DFT results

Crystal, Space group, Theory, Largest atom-resolved magnetic moment [μB], Saturation magnetic polarisation Js [T], Energy of the lowest non-ferromagnetic order relative to the ferromagnetic state [meV per magnetic atom]
NiAgF4, P21/c, r²SCAN+U, 1.71, 0.00, -44